Computed values

Task: estimate the r2SCAN result for Mo2P3 in C2/m, no. 12.
Answer: lightness (L*) 72, a* 2, CIELAB b* 1 and colour coordinate C* (CIELAB) 3

Task: estimate the r2SCAN result for Sr2MgPd4Al3 in P-4m2, no. 115.
Answer: lightness (L*) 88, a* -4, CIELAB b* 10 and colour coordinate C* (CIELAB) 11

Task: estimate the r2SCAN result for Ca2Ir2GaAl3 in Cm, no. 8.
Answer: lightness (L*) 78, a* 6, CIELAB b* 10 and colour coordinate C* (CIELAB) 12

Task: estimate the r2SCAN result for CuAuSbTe in R-3m, no. 166.
Answer: lightness (L*) 85, a* -5, CIELAB b* 14 and colour coordinate C* (CIELAB) 14

Task: estimate the r2SCAN result for V6WGe in Amm2, no. 38.
Answer: lightness (L*) 78, a* 3, CIELAB b* 0.00 and colour coordinate C* (CIELAB) 3

Task: estimate the r2SCAN result for MgRh2Al10 in Cmcm, no. 63.
Answer: lightness (L*) 85, a* -1, CIELAB b* -1 and colour coordinate C* (CIELAB) 1

Q: What does r2SCAN give for AgNi2S4 in Fd-3m, no. 227?
A: The lightness (L*) is 72, the a* is 1, the CIELAB b* is 4 and the colour coordinate C* (CIELAB) is 4.

Q: What does r2SCAN give for Ca2LaZn2In2 in R-3m, no. 166?
A: The lightness (L*) is 77, the a* is 0.00, the CIELAB b* is 7 and the colour coordinate C* (CIELAB) is 7.

Task: estimate the r2SCAN result for Ni4AlAs3 in P-6m2, no. 187.
Answer: lightness (L*) 81, a* -4, CIELAB b* 11 and colour coordinate C* (CIELAB) 11

Task: estimate the r2SCAN result for B2 scandium monoantimonide.
Answer: lightness (L*) 75, a* 1, CIELAB b* -3 and colour coordinate C* (CIELAB) 3

Task: estimate the r2SCAN result for YbNiGa2 in Cmcm, no. 63.
Answer: lightness (L*) 77, a* -1, CIELAB b* 4 and colour coordinate C* (CIELAB) 4

Task: estimate the r2SCAN+rVV10 result for La2Ni2Te in P-6m2.
Answer: lightness (L*) 72, a* 0.00, CIELAB b* 0.00 and colour coordinate C* (CIELAB) 0.00

Task: estimate the r2SCAN result for Pr2Co2SiC in Immm, no. 71.
Answer: lightness (L*) 77, a* -3, CIELAB b* 10 and colour coordinate C* (CIELAB) 10

Q: What does r2SCAN+rVV10 give for PtRhTe2 in R3m, no. 160?
A: The lightness (L*) is 82, the a* is -4, the CIELAB b* is 2 and the colour coordinate C* (CIELAB) is 4.

Q: What does r2SCAN give for Na2Mg2F7 in Fd-3m, no. 227?
A: The lightness (L*) is 2, the a* is 3, the CIELAB b* is -7 and the colour coordinate C* (CIELAB) is 7.

Q: What does r2SCAN give for Mn3CP in Cmcm, no. 63?
A: The lightness (L*) is 77, the a* is -1, the CIELAB b* is 4 and the colour coordinate C* (CIELAB) is 4.

Q: What does r2SCAN give for C15 ZrMo2?
A: The lightness (L*) is 84, the a* is -1, the CIELAB b* is 1 and the colour coordinate C* (CIELAB) is 1.

Q: What does r2SCAN give for Ag3Ga8 in Pm-3m, no. 221?
A: The lightness (L*) is 92, the a* is 1, the CIELAB b* is 1 and the colour coordinate C* (CIELAB) is 2.

Task: estimate the r2SCAN result for Ti3ZnN in Pm-3m, no. 221.
Answer: lightness (L*) 78, a* 0.00, CIELAB b* -3 and colour coordinate C* (CIELAB) 3

Q: What does r2SCAN give for La3NiAl3Sn2 in P-62m, no. 189?
A: The lightness (L*) is 77, the a* is 3, the CIELAB b* is -1 and the colour coordinate C* (CIELAB) is 4.

Q: What does r2SCAN+rVV10 give for Ba5Ag2N2 in C2/m, no. 12?
A: The lightness (L*) is 67, the a* is 1, the CIELAB b* is 2 and the colour coordinate C* (CIELAB) is 2.

Task: estimate the r2SCAN result for Pt3Ga in I4/mcm, no. 140.
Answer: lightness (L*) 82, a* -1, CIELAB b* -1 and colour coordinate C* (CIELAB) 1

Q: What does r2SCAN give for body-centered cubic vanadium metal?
A: The lightness (L*) is 78, the a* is -4, the CIELAB b* is 2 and the colour coordinate C* (CIELAB) is 4.

Task: estimate the r2SCAN result for NbPd5Cu2 in I4/mmm.
Answer: lightness (L*) 83, a* -1, CIELAB b* 0.00 and colour coordinate C* (CIELAB) 1